First-principles data

When a surface Zr atom (bonded to 6 O, and to N of the adsorbate; 0.8 Å below the adsorbate-free surface's top heavy atom; one of 2 alike) beside intact adsorbed Zr(NMe2)4 on clean (-111) face of ZrO2 in the monoclinic phase (coverage 0.75 per nm²) is calculated with PBEsol ΔSCF on r2SCAN+rVV10 geometries (remark: its lab check passed, but had no case like this; its calibration, in a metal, may not carry over; at best metastable, as a reacted form is lower; less sure for a transition metal in a compound), the core-level Zr 3d5/2 binding energy (from the vacuum level of the adsorbate-free surface, calibrated to one measured line) is 186.15 eV.